* YPSe2S2 (space group P-1): r²SCAN+rVV10 energy above hull 18 meV/atom, cohesive energy 4.34 eV/atom, density 3.66 g/cm³